DFT results

| formula | case | functional | remark | ²⁹Si a<sub>iso</sub> [MHz] | axial spin-dipolar term b of the ²⁹Si A-tensor (A∥ = a<sub>iso</sub> + 2b) [MHz] |
|---|---|---|---|---|---|
| 4H-SiC | Ag substitutional on Si (Ag<sub>Si</sub>), 4H polytype, charge -1, spin 1, on the hexagonal site of Si, about C3v symmetry, nucleus: Si with 4 C at 1.83 to 1.89 Å, 1.83 Å from the atom with the most spin, mean of 3 alike | r2SCAN on HSE06 geometries | the isotropic part lacks core polarization | 9.62 | 0.22 |